- a-SiO2 with an OH site density of 4.1 sites/nm², diethyl sulfide adsorbed, 1.45 nm² cell: optB88-vdW//r2SCAN+rVV10 (remark: not checked against measurements; one patch of a glass that a learned potential made; the slab has a lower form) energy of molecular adsorption, with negative values meaning bound -1.18 eV
- pristine Ru(0001), tetrakis(dimethylamido)hafnium adsorbed on a full inhibitor layer of C6H6 (bound by C6H6 → C6H6*; 2.5 per nm²), 1.57 nm² cell: rev-vdW-DF2//r2SCAN+rVV10 (remark: not checked against measurements) energy of molecular adsorption, with negative values meaning bound -0.70 eV
- pristine W(110), Mo(CO)6 adsorbed on a full inhibitor layer of 2,2,6,6-tetramethyl-3,5-heptanedione (enol) (bound by Hthd → C11H19O2* + ½ H2; 1.3 per nm²), 1.48 nm² cell: optB88-vdW//r2SCAN+rVV10 (remark: not checked against measurements; it binds more strongly between the inhibitors; its electronic state is in doubt) energy of molecular adsorption, with negative values meaning bound -0.67 eV
- clean (100)-oriented TiN surface, MoO2Br2 adsorbed on a full inhibitor layer of acetylacetone (enol) (bound by Hacac → C5H7O2* + ½ H2; 3.4 per nm²), less one molecule per cell,, 1.78 nm² cell: optB88-vdW//r2SCAN+rVV10 (remark: not checked against measurements; the adsorbed precursor is ionized, so this holds only at about one per cell) energy of molecular adsorption, with negative values meaning bound -1.12 eV
- a-HfO2 with an OH site density of 6.7 sites/nm², H2O adsorbed on a full inhibitor layer of trimethoxy(propyl)silane (bound by Si(nPr)(OMe)3 + H* → SiC5H13O2* + CH4O; 2.5 per nm²), 1.19 nm² cell: optB88-vdW//r2SCAN+rVV10 (remark: r2SCAN+rVV10 missed its lab check on layers' densities and losses; one patch of a glass that a learned potential made) energy of molecular adsorption, with negative values meaning bound -0.63 eV
- pristine Mo(110), MoCl5 adsorbed on a full inhibitor layer of 1,3-dimethylimidazol-2-ylidene (bound by IMe → C5H7N2* + ½ H2; 2.6 per nm²), less one molecule per cell,, 1.54 nm² cell: rev-vdW-DF2//r2SCAN+rVV10 (remark: not checked against measurements) energy of molecular adsorption, with negative values meaning bound -5.27 eV
- amorphous Al2O3 with 7.2 OH per nm², carrying the product of O-H* + WCl5 → O-WCl4* + HCl, H2 adsorbed, 1.11 nm² cell: optB88-vdW//r2SCAN+rVV10 (remark: not checked against measurements; one patch of a glass that a learned potential made; the precursor's own reaction is doubtful; the slab has a lower form) energy of molecular adsorption, with negative values meaning bound 0.03 eV
- amorphous Si3N4 with 4.3×10¹⁴ cm⁻² NH2 and 4.3×10¹⁴ cm⁻² NH, dimethylbis(methylcyclopentadienyl)hafnium adsorbed on a full inhibitor layer of acetic acid (bound by AcOH + NH2* → C2H3O2* + NH3; 4.3 per nm²), less one molecule per cell,, 1.16 nm² cell: r2SCAN+rVV10 (remark: not checked against measurements; crowded by its periodic images; one patch of a glass that a learned potential made; the slab has a lower form) energy of molecular adsorption, with negative values meaning bound -0.98 eV